Formula; Space group; System; Theory; Remark; Result; experiment
CH3I; P2_1/c; -; rVV10; doubtful; harmonic mean of the directional hole effective masses 1.691 m0; -
ScB3N4; Cm; -; DFT-LDA; doubtful: it includes the strain energy of another functional's geometry; formation energy per atom -1.4 eV/atom; -
MoCo3B2; P6/mmm; in the unit cell of NbCo3B2; TASK; -; "spin polarization ratio near the Fermi energy 20.47 %; highest spin moment of any atom 0.428 μ_B"; -
RbCrVCl6; P-31c; -; PBEsol+DMFT; -; "largest long-lived d-shell local moment in the paramagnetic state 3.005 μ_B; largest instantaneous d-shell magnetic moment 3.125 μ_B"; -
FeCo2PtN; P4/mmm; (001)-plane biaxial strain: -1%; GGA-PBEsol; -; "electronic DOS in a window of about ±0.2 eV centered on the Fermi energy 0.832 states/eV per atom; spin polarization ratio near the Fermi energy -55.42 %; highest spin moment of any atom 2.596 μ_B; orbital magnetic moment of the most magnetic element 0.036 μ_B; strain energy 3.615 meV atom⁻¹; average of the two in-plane principal stresses (tension taken as positive) -5.526 GPa"; -
Ru2AgCu3; Amm2; +3% [001] uniaxial strain, lateral dimensions fixed; rMS-RPBEl; -; electronic DOS in a window of about ±0.2 eV centered on the Fermi energy 1.143 states/eV per atom; -
MnRuRhGe; F-43m; -; rMS-RPBEl; -; "electronic DOS in a window of about ±0.2 eV centered on the Fermi energy 0.570 states/eV per atom; average band velocity magnitude at E_F 2.683 10⁵ m/s; spin polarization ratio near the Fermi energy 92.71 %; highest spin moment of any atom 3.546 μ_B"; -
IrCo3Ni4Ge4; P3m1; -; GGA-PBEsol; -; formation energy per atom -0.2 eV/atom; -
Ni12AlSb3; P4/mmm; -; GGA-PBEsol; -; lowest zone-center optical phonon frequency (negative if imaginary) 71.92 cm-1; -
Mg2CdZnSe4; Cm; -; GGA-PBEsol; -; cell volume per atom 26 Å^3/atom; -
CsCl-type SrTe; Pm-3m; 2 GPa; TPSS; -; "optical absorption threshold at 10 per micron 1.829 eV; reflectivity at 589 nm 29.76 %; n at 589 nm 3.248; optical constant k at λ = 589 nm 0.673; n at 193 nm 1.665; optical constant k at λ = 193 nm 2.313"; SrTe (Fm-3m) at ambient pressure: refractive index = 2.408 (at 589 nm)
CaGeSe2O8; R-3m; -; DFT-LDA; -; formation energy per atom -1.1 eV/atom; -
UPd2Ge2; I4/mmm; -; GGA-PBEsol; -; "electronic DOS in a window of about ±0.4 eV centered on the Fermi energy 1.610 states/eV per atom; highest spin moment of any atom 2.104 μ_B"; ordered moment = 2 μB (ThCr2Si2 type, for U)
BaSeCl; C2/m; in the unit cell of BaSCl; GGA-PBEsol; doubtful; harmonic mean of the directional hole effective masses 1.285 m0; -
LaLuAg2O6; R32; -; r²SCAN; -; cell volume per atom 13 Å^3/atom; -
Cs2ZnGeSe4; P4/nbm; -; DFT-LDA; doubtful: it includes the strain energy of another functional's geometry; formation energy per atom -0.8 eV/atom; -